Calculated properties

* (01-12) rhombohedral LiRuO3 surface (space group R3c): r2SCAN (remark: may be polar) specific surface energy 1.3 J/m^2
* Rb2Sb3Te6 (space group C2/m), (10-1) surface: r2SCAN+rVV10 specific surface energy 0.3 J/m^2
* orthorhombic calcium pyroantimonate (Ca2Sb2O7) (space group Imma), (013) surface plane: r2SCAN+rVV10 (remark: may be polar) specific surface energy 1.9 J/m^2
* (001) perovskite lanthanum indate surface: r2SCAN specific surface energy 1.2 J/m^2
* (001) orthorhombic Sc2Ni2Zn surface (space group Immm), non-spin-polarized: r2SCAN specific surface energy 1.6 J/m^2
* (041) orthorhombic Mn2CoB2 surface (space group Cmmm): r2SCAN specific surface energy 2.6 J/m^2
* (110) tetragonal Zn3BeS4 surface (space group I-42m): r2SCAN+rVV10 specific surface energy 0.7 J/m^2
* (001) tetragonal Ba2OTe surface (space group P4/nmm): r2SCAN specific surface energy 0.1 J/m^2
* (10-11) hexagonal Ga2BP3O12 surface (space group P63/m): r2SCAN (remark: perhaps lowered by a distortion) specific surface energy 0.8 J/m^2
* trigonal potassium tellurite (K2TeO3) (space group P-3), (10-12) surface plane: r2SCAN specific surface energy 0.3 J/m^2
* (01-12) rhombohedral Tl6IO12 surface (space group R-3): r2SCAN specific surface energy 0.7 J/m^2
* Zn4InGaO7 (space group P63/mmc), (11-22) surface: r2SCAN specific surface energy 1.3 J/m^2